DFT results

formula & symmetry & case & method & remark & result \\
\hline
monoclinic ZrO2 & P21/c & Cr on Zr's site & DFT-HSE06 & - & dNN(Cr–O) at q = +2 1.61 angstrom; off-center displacement of Cr (charge state +2) 0.27 angstrom; dNN(Cr–O) at q = +1 1.61 angstrom; off-center displacement of Cr (charge state +1) 0.29 angstrom; dNN(Cr–O) at q = 0 1.80 angstrom; off-center displacement of Cr (charge state 0) 0.29 angstrom \\
monoclinic HfZrO₄ & P2₁ & chromium-on-zirconium substitution, an ordered alloy & DFT-r2SCAN & this charge state isn't settled & dNN(Cr–O) at q = +2 1.65 angstrom; off-center displacement of Cr (charge state +2) 0.24 angstrom; dNN(Cr–O) at q = +1 1.65 angstrom; off-center displacement of Cr (charge state +1) 0.31 angstrom; dNN(Cr–O) at q = -4 1.96 angstrom; off-center displacement of Cr (charge state -4) 0.87 angstrom \\